RPBE//r²SCAN+rVV10 predicts that the reaction Ru(PhEt)(Et-chd) → Ru(PhEt)* + Et-chd* (Ru(PhEt)(Et-chd) = (1-ethyl-1,4-cyclohexadiene)(ethylbenzene)ruthenium) on bare (0001) face of ruthenium (supercell area of 1.01 nm²) (remark: not checked against measurements) has a reaction energy (from the separated reactants to the adsorbed products) of -0.87 eV.